OsGe (P213) was studied in r2SCAN, where its theoretical density equals 14.79 g/cm3, its energy above the lowest-energy combination of other phases equals 172 meV per atom and its cohesive energy per atom equals 5.83 eV atom⁻¹.
hafnium indium boride (Hf3In2B4) (P-6m2) was studied in r2SCAN, where its theoretical density equals 10.47 g/cm3, its energy above the lowest-energy combination of other phases equals 51 meV per atom, its cohesive energy per atom equals 6.16 eV atom⁻¹ and its DOS at the Fermi level equals 0.40 per eV per atom.
indium aluminum nitride (InAl2N3) (P42/mnm) was studied in r2SCAN, where its theoretical density equals 4.71 g/cm3, its energy above the lowest-energy combination of other phases equals 59 meV per atom and its cohesive energy per atom equals 5.06 eV atom⁻¹.
Within r2SCAN, hafnium tin oxide (HfSnO4) (P21/c) is found to have a theoretical density of 8.10 g/cm3 and a cohesive energy per atom of 6.30 eV atom⁻¹.
Within r2SCAN, Hf3Pb2CN (P21/m) is found to have a theoretical density of 12.14 g/cm3, an energy above the lowest-energy combination of other phases of 62 meV per atom, a cohesive energy per atom of 6.20 eV atom⁻¹ and a DOS at the Fermi level of 0.22 per eV per atom.
In experiments on PdSi (Pnma), the density is 7.69 g/cm³. MnP-type PdSi (Pnma) was studied in r2SCAN+rVV10, where its theoretical density equals 7.63 g/cm3, its energy above the lowest-energy combination of other phases equals 2 meV per atom, its cohesive energy per atom equals 5.15 eV atom⁻¹ and its DOS at the Fermi level equals 0.25 per eV per atom.
In experiments on NaTaO3 (Pnma), the density is 7.127 g/cm³ (single crystal). orthorhombic perovskite NaTaO3 (Pnma) was studied in r2SCAN, where its theoretical density equals 7.16 g/cm3, its energy above the lowest-energy combination of other phases equals -56 meV per atom and its cohesive energy per atom equals 6.39 eV atom⁻¹.
Within r2SCAN+rVV10, molybdenum mercury phosphide (MoHg7P13) (P-3) is found to have a theoretical density of 6.76 g/cm3, an energy above the lowest-energy combination of other phases of 210 meV per atom and a cohesive energy per atom of 2.62 eV atom⁻¹.